{"formula": "ordered MoS1.25Se0.5Te0.25", "case": "ultrathin sheet", "xc": "DFT-PBEsol", "remark": "doubtful", "valence band maximum below the vacuum level [eV]": 5.34}
{"formula": "ordered Hg0.5Zn0.5S0.75Se0.25", "sg": "Cm", "case": "(010) slab, 10.0-Å-thick slab", "xc": "DFT-PBEsol", "valence band maximum below the vacuum level [eV]": 5.74}
{"formula": "Cu2GeSSe2", "sg": "Cmc2_1", "case": "(100) slab, 17.3-Å-thick slab", "xc": "BLYP", "valence band maximum below the vacuum level [eV]": 4.51}
{"formula": "CuNbO3", "sg": "P-1", "case": "(010) slab, 4.5-Å-thick slab", "xc": "DFT-HSE06", "valence band maximum below the vacuum level [eV]": 6.38}
{"formula": "BaGaAlTe4", "sg": "P4/nbm", "case": "(100) surface, 4.2 Å film", "xc": "DFT-r2SCAN", "valence band maximum below the vacuum level [eV]": 5.45}
{"formula": "ordered ZnSe0.5Te0.5", "sg": "Cm", "case": "(010) slab, 10.4-Å-thick slab", "xc": "DFT-r2SCAN", "valence band maximum below the vacuum level [eV]": 5.65}
{"formula": "MgCN2", "sg": "Pnma", "case": "(010) slab, 8.1-Å-thick slab", "xc": "DFT-HSE06", "valence band maximum below the vacuum level [eV]": 6.11}
{"formula": "Cd2HgTe3", "case": "slab cut parallel to the (010) plane, thickness ≈ 14 Å, indexed as {110} in the underlying cubic cell", "xc": "DFT-PBEsol", "valence band maximum below the vacuum level [eV]": 5.04}
{"formula": "ZrSe2Br2", "sg": "P-1", "case": "sheet, 1 layer", "xc": "HSEsol", "valence band maximum below the vacuum level [eV]": 6.47}
{"formula": "BeHg4Te5", "case": "slab cut parallel to the (010) plane, ca. 9 Å thick, in the ordered crystal's own setting", "xc": "DFT-r2SCAN", "valence band maximum below the vacuum level [eV]": 5.14}
{"formula": "TiSnS4", "sg": "Imma", "case": "(110) slab, 7.5-Å-thick slab", "xc": "WC", "valence band maximum below the vacuum level [eV]": 6.17}
{"formula": "Ga3Al2N2As3", "sg": "R3m", "case": "(11-20) slab, 7.3-Å-thick slab", "xc": "DFT (LDA)", "valence band maximum below the vacuum level [eV]": 5.21}
{"formula": "Mo2Se3Te", "case": "S substituting for Se (site 2 of 3) in a sheet, 1 in 18", "xc": "DFT (LDA)", "remark": "doubtful", "valence band maximum below the vacuum level [eV]": 5.53}
{"formula": "PdF4", "case": "slab cut parallel to the (100) plane, thickness ≈ 12 Å, Cl substituted for the outermost F", "xc": "HISS", "remark": "doubtful: this k-mesh is coarse for a metal", "valence band maximum below the vacuum level [eV]": 10.05}
{"formula": "stishovite (SiO2)", "sg": "P4_2/mnm", "case": "(100) slab, 8.4-Å-thick slab", "lab value": "SiO2 (amorphous): ionisation energy 9.4 eV", "xc": "DFT-r2SCAN", "valence band maximum below the vacuum level [eV]": 9.07}
{"formula": "CuNiO2", "sg": "C2/m", "case": "(100) surface, 4.8 Å film", "xc": "DFT-r2SCAN", "remark": "doubtful", "valence band maximum below the vacuum level [eV]": 5.08}